DFT results

compound	system	functional	Bader atomic charge q(Cu) in the electronic ground state [e]	Bader charge on Cu in the core-hole state, including the charge of the hole [e]
adsorbate-free Cu(111)	surface Cu atom (bonded to 9 Cu, and to N of the adsorbate; 0.2 Å above the adsorbate-free surface's top heavy atom; one of 2 alike) beside intact adsorbed SiMe(NMe2)3, adsorption density 1.14 nm⁻²	r2SCAN on r2SCAN+rVV10 geometries	0.12	0.61